Simulation summary

Q: What does r2SCAN meta-GGA give for Zr3Te8O22 (space group P-1)?
A: The magnetic moment per atom is 0.00 μB per atom.

Q: What does r2SCAN+rVV10 give for PbLu₃Bi₈Sc₄Te₂₄ (space group R3m, No. 160)?
A: The formation energy from the elements is -0.76 eV per atom.

Q: What does r2SCAN meta-GGA give for Pb₂Ho₂O₇ pyrochlore?
A: The density is 9.47 g/cm^3 and the ΔE vs. competing phases is -17 meV atom⁻¹.

Q: What does r2SCAN meta-GGA give for Cu at infinite dilution in Nb₄WSi₃ (space group I4/mcm, No. 140)?
A: The enthalpy of dissolution per Cu atom is 0.39 eV, the solution enthalpy ΔH_sol of Cu at the solid solubility limit is 0.55 eV, the Cu impurity relaxation volume Ω_rel is -0.2 Å^3 and the ΔH_sol(saturation) − ΔH_sol(elemental reference) is 0.16 eV.

Task: estimate the HSE06, of the electrons alone, at long wavelengths result for Ca₅Mg₄V₆O₂₄ (space group I4₁22, No. 98).
Answer: RI 1.822 and n_max − n_min 0.028

Q: What does r2SCAN meta-GGA give for BaPaTaO₆ (space group Pna2₁, No. 33)?
A: The B0 is 105 GPa.

Q: What does r2SCAN+U give for Ni₅Cr₂O₈ (space group Immm, No. 71)?
A: The B0 is 191 GPa.

Task: estimate the r2SCAN+rVV10 result for ThPtSn (space group F-43m).
Answer: average volume per atom 25.9 Å3/atom

Q: What does r2SCAN meta-GGA give for InW₂O₆ (space group Ima2, No. 46)?
A: The theoretical VBM–CBM gap is 0.20 eV.

Q: What does r2SCAN meta-GGA give for CsKCuPO₄ (space group P2₁/c, No. 14)?
A: The density is 3.82 g/cm^3 and the energy of cohesion is 4.55 eV per atom.

Q: What does DFT (PBEsol) give for Sc₃BiAs (space group Pnma, No. 62)?
A: The full-QHA αV/3 at 300 K (PBEsol) is 11.8 ppm/°C and the proportion of the positive thermal expansion contribution cancelled by negative-Grüneisen phonons at 300 K in PBEsol is 0.00 %.

Q: What does r2SCAN+U give for Ni₂Pd₅O₁₂ (space group P2/m, No. 10)?
A: The largest local moment is 1.67 μ_B, the μ_0M_s is 0.00 T and the FM stabilisation energy against the most favourable competing order is -20 meV per magnetic atom.

Task: estimate the r2SCAN meta-GGA result for CsZr₂₁Bi₁₄N₁₄ (space group R-3, No. 148).
Answer: density 7.49 g/cm^3, ΔE vs. competing phases 72 meV atom⁻¹, energy of cohesion 5.57 eV per atom and electronic DOS g(EF) 0.30 per eV per atom

Q: What does r2SCAN meta-GGA give for Rb₂WO₄ (space group C2/m, No. 12)?
A: The density is 4.86 g/cm^3, the ΔE vs. competing phases is -122 meV atom⁻¹ and the energy of cohesion is 5.34 eV per atom.

Task: estimate the r2SCAN+U result for CaNiO₃ (space group R-3, No. 148).
Answer: formation energy from the elements -1.73 eV per atom

Task: estimate the r2SCAN meta-GGA result for ordered PdIn₀.₅Al₀.₅ (space group P6₃/mmc, No. 194).
Answer: density 8.73 g/cm^3, ΔE vs. competing phases 66 meV atom⁻¹, energy of cohesion 4.23 eV per atom and electronic DOS g(EF) 0.30 per eV per atom

Q: What does the study of doping limits (r2SCAN+rVV10, against HSE06's band edges) give for ordered Sn₀.₁₂₅Ge₀.₇₅Si₀.₁₂₅ (space group I-4, No. 82)?
A: The E_pin(p-type) − E_VBM is -1.51 eV and the E_CBM − E_pin for n-type doping is -0.43 eV.

Task: estimate the r2SCAN meta-GGA result for CaFe₂Al₃ (space group P6/mmm, No. 191).
Answer: largest local moment 2.49 μ_B, μ_0M_s 0.00 T, absolute spin polarisation at the Fermi level 0.00 % and FM stabilisation energy against the most favourable competing order -14 meV per magnetic atom

Q: What does r2SCAN meta-GGA give for the (10-10) face of Ti₆NbV₇S₂₆ (space group P-3, No. 147)?
A: The surface energy γ is 0.41 J/m².

Task: estimate the r2SCANh result for RbCd₂₆S₂₆F (space group Fm-3m, No. 225).
Answer: theoretical VBM–CBM gap 1.58 eV

Q: What does r2SCAN meta-GGA give for Ti₄₇VGe₄₇Si (space group Pm, No. 6)?
A: The density is 6.25 g/cm^3, the ΔE vs. competing phases is 43 meV atom⁻¹, the energy of cohesion is 4.91 eV per atom and the electronic DOS g(EF) is 0.25 per eV per atom.

Task: estimate the r2SCAN meta-GGA result for ordered RuGe₀.₂₅Si₀.₇₅ (space group R3, No. 146).
Answer: B0 212 GPa

Q: What does r2SCAN meta-GGA give for NaSnP (space group P6₃mc, No. 186)?
A: The formation energy from the elements is -0.40 eV per atom.

Task: estimate the the study of adsorption in BEEF-vdW (on RPBE's structures) result for the (0001) face of Fe₂Ge (space group P-3m1, No. 164) (slab: large).
Answer: standard deviation of the hydrogen adsorption energy over the BEEF-vdW ensemble 0.08 eV, standard deviation of the chlorine adsorption energy over the BEEF-vdW ensemble 0.14 eV and σ_BEEF-vdW(ΔE_ads(H) − ΔE_ads(Cl)) 0.13 eV

Task: estimate the r2SCAN+rVV10 result for CsC8Te (space group C2/m).
Answer: formation energy from the elements -0.15 eV per atom

Task: estimate the r2SCAN meta-GGA result for Sc₂ZrRe₅ (space group R-3m, No. 166).
Answer: average volume per atom 17.5 Å3/atom

Q: What does r2SCAN meta-GGA give for ordered ZrGe₀.₅Si₀.₅Se (space group Immm, No. 71)?
A: The B0 is 110 GPa.

Q: What does r2SCAN+rVV10 give for CuAlP₄ (space group P4₁, No. 76)?
A: The magnetic moment per atom is 0.00 μB per atom.

Q: What does r2SCAN meta-GGA give for Mn3Fe (space group Pmmm)?
A: The theoretical VBM–CBM gap is 0.00 eV.

Task: estimate the r2SCAN meta-GGA result for Ag₈ZnGa₇O₁₆ (space group R-3m, No. 166) (remark: the magnetic order is undecided).
Answer: magnetic moment per atom 0.03 μB per atom

Task: estimate the DFT (PBEsol) result for La₄₇NbAl₁₆ (space group I4/mmm, No. 139).
Answer: density 6.35 g/cm^3, ΔE vs. competing phases 35 meV atom⁻¹ and electronic DOS g(EF) 1.16 per eV per atom

Task: estimate the r2SCAN meta-GGA result for the (010) surface of Ni3Ga2Si4 (space group Immm) (no spin).
Answer: surface energy γ 1.45 J/m²